Simulation summary

* aqueous cleavage of the Ge-Si bond of Ge(OH)2-Si on an edge of a ten-atom cage cut from silicon and capped with H, as on a (100) face, with Si elsewhere (a cluster model of SiGe) by OH⁻, 3 further explicit waters, etchant at 1 mol/L, associative path: PBE0-D3(BJ)/SMD//B3LYP-D4 (remark: this method missed its lab check; no saddle was found, so a constrained structure stands in for it) ΔG of TS2 vs. separated reactants (Ge–Si cleavage, 25 °C) 55.8 kJ/mol
* NH3-promoted aqueous hydrolysis of SiH3-H at the Si-H bond, 3 further explicit waters, etchant at 1 mol/L, associative path: ωB97M-V/C-PCM//B3LYP-D4 (remark: this method missed its lab check; no saddle was found, so a constrained structure stands in for it) ΔG of TS2 vs. separated reactants (Si–H cleavage, 25 °C) 97.1 kJ/mol
* the aqueous cleavage of the Si-Ge bond of Si(OH)-Ge at a corner of a ten-atom cage cut from silicon and capped with H, as on a (111) face, with Si elsewhere (a cluster model of SiGe) by F⁻, 3 further explicit waters, etchant at 1 mol/L, associative path: ωB97M-V/SMD//B3LYP-D4 (remark: this method missed its lab check; no saddle was found, so a constrained structure stands in for it) ΔG of TS2 vs. separated reactants (Si–Ge cleavage, 25 °C) 35.0 kJ/mol
* neutral In–As bond hydrolysis in In(OH)2(H2O)–AsH2 (InAs cluster model) in water, 4 further explicit waters, in pure water, hydrolysis: ωB97M-V/SMD//B3LYP-D4 (remark: this method missed its lab check; in ωB97M-V/SMD it lies below a neighboring minimum, so is no barrier from that side; includes the metal's uptake of water; the metal may hold too few waters) ΔG of TS2 vs. separated reactants (In–As cleavage, 25 °C) 37.6 kJ/mol
* Si–N scission of a water-solvated silicon nitride cluster (Si(NHSiH3)2F-NHSiH3) by HF in combination with the H3O⁺ cation, 3 further explicit waters, etchant at 1 mol/L, its parts already together, associative path: ωB97M-V/C-PCM//B3LYP-D4 (remark: this method missed its lab check; in ωB97M-V/SMD it lies below a neighboring minimum, so is no barrier from that side) relative free energy of the second transition structure (H transfer) at 25 °C, with the sum of the isolated reactants set to zero -18.7 kJ/mol
* aqueous Si-N acid hydrolysis of SiF3-N(SiH3)2 (SiN cluster model) with H3O⁺, 6 further explicit waters, etchant at 1 mol/L, associative path: LC-ωPBE-D3(BJ)/SMD//B3LYP-D4 (remark: this method missed its lab check; in ωB97M-V/SMD it lies below a neighboring minimum, so is no barrier from that side; probably too high, as the hydronium must stay beside the bond) relative free energy of the second transition structure (H transfer) at 25 °C, with the sum of the isolated reactants set to zero 24.0 kJ/mol
* Si(SiH3)2F-H cluster (silicon model) with its Si-H bond oxidized by H2O2 and NH3 in aqueous solution, 3 further explicit waters, etchant at 1 mol/L, its parts already together, multistep oxidation: ωB97M-V/SMD//B3LYP-D4 (remark: this method missed its lab check; probably too high, as this functional overestimates saddles with a long O-O bond) Gibbs free energy of TS2 (H–O bond formation, Si–H and O–O bond cleavage) relative to the separated reactants at 25 °C 67.6 kJ/mol
* F⁻-induced Si–O bond scission in the SiO2 model cluster SiF3-OSiH3 in water, no further explicit waters, etchant at 1 mol/L, associative path: r2SCAN-D4/SMD//B3LYP-D4 (remark: this method missed its lab check; no saddle was found, so a constrained structure stands in for it; with so few waters the separated reactants lie too high, so the etchant seems too reactive) ΔG of TS2 vs. separated reactants (Si–O cleavage, 25 °C) 21.1 kJ/mol